crystal & space group & method & enthalpy of formation [eV/atom] \\
\hline
Sr2MgZn5 & Cmcm & r²SCAN & -0.2 \\
YNi4Cu8 & I4/mmm & r²SCAN & -0.1 \\